First-principles data

At the DD-RSH-CAM level, the Ni_i defect in 4H-SiC (remark: further charges may be stable) shows an ε(2+/+) − E_v of 1.38 eV, an E_c − ε(2+/+) of 1.98 eV, an ε(+/0) − E_v of 1.71 eV and an E_c − ε(+/0) of 1.65 eV.

According to DFT (r2SCAN), an isolated Si solute atom in MnCu3 (space group Pm-3m) (remark: it replaces Cu; with a chemical potential of 0.0 eV for the replaced atom) has an enthalpy of solution from the pure element of -0.53 eV.

According to DFT (r2SCAN), SrCu2(BO3)2 (001) (space group I4/mcm) (a half-occupied layer of Sr termination above Cu2B2O6, from the bulk band edges) has an EA of 1.68 eV.

At the DFT (r2SCAN) level, HgWO4 (111) (space group C2/c) (O termination above O and O) shows a surface formation energy of 0.39 J m-2.

At the r²SCAN+rVV10 level, Ba5Bi3 (10-11) (space group P6_3/mcm) (Bi termination above a half-occupied layer of Ba and Ba) shows an azimuthally averaged tensile surface stress of 0.0 N/m.

At the r²SCAN+rVV10 with HSE06 band edges level, the Ge_As defect in K3Al2As3 (space group P2_1/m) (2e site (0.31, 0.25, 0.47)) shows an ε(0/-) − E_v of 0.60 eV and an E_c − ε(0/-) of 1.48 eV.

According to r²SCAN with HSE06 band edges, Bi vacancy in CaBi2O4 (space group C2/c) (site 8f at 0.08 0.26 0.99, in the growth that favours it most) (remark: further charges may be stable) has a defect formation energy ΔH_D,q (q = +2, E_F = E_V) of 1.92 eV, a defect formation energy ΔH_D,q (q = +1, E_F = E_V) of 2.76 eV, a defect formation energy ΔH_D,q (q = 0, E_F = E_V) of 3.96 eV, a defect formation energy ΔH_D,q (q = -1, E_F = E_V) of 5.30 eV, a defect formation energy ΔH_D,q (q = -2, E_F = E_V) of 6.72 eV and a defect formation energy ΔH_D,q (q = -3, E_F = E_V) of 8.47 eV.

According to DFT (r2SCAN), the (01-12) surface of CaBPO5 (space group P3121) (ending in BO2 over O, from the bulk band edges) has an EA of 2.14 eV.

According to r²SCAN+rVV10, a disordered solid solution of CdxZn1−xSe (x = 0.25) (space group P6_3mc) has a mean first-shell distance R for Cd–Se pairs of 2.62 Å and a mean first-shell distance R for Zn–Se pairs of 2.45 Å.

At the DFT (r2SCAN) level, Ba2La(CO3)3F (001) (space group P2_1/m) (BaF termination above 2 O, from the bulk band edges) shows a VBM depth below vacuum of 4.78 eV.

According to r²SCAN+rVV10, AgSbSCl2 (space group Cmcm) has a volume of 23.4 A^3/atom.

At the hybrid DFT (HSE06) level, the Li_Ca defect in calcio-olivine (Ca2SiO4) (4a (0, 0, 0)) (remark: further charges may be stable) shows a full width at half maximum of the emission band at room temperature for electron capture at charge 0 of 0.79 eV.

At the r²SCAN+rVV10 with HSE06 band edges level, O on As's site in Sr3Si2As4 (space group C2/c) (site 8f at 0.24 0.43 0.25) shows an ε(+/0) − E_v of 1.47 eV and an E_c − ε(+/0) of 0.03 eV.

At the r²SCAN+rVV10 with HSE06 band edges level, the V_Br defect in K8At5Br3 (space group R-3m) (remark: further charges may be stable) shows a free-to-bound emission linewidth at room temperature (hole capture in charge state 0) of 0.35 eV.

According to DFT (r2SCAN), a V_Sb-H_i pair in GaSb (remark: v_Sb–H_i can rearrange into a lower defect) has an ε(2+/0) − E_v of 0.01 eV.

According to r²SCAN with HSE06 band edges, the Cr_Y defect in RbYO2 (space group R-3m) has an unpaired electron count at charge +3 of 0.00, an unpaired electron count at charge +2 of 1, an unpaired electron count at charge +1 of 2, an unpaired electron count at charge 0 of 3 and an unpaired electron count at charge -1 of 4.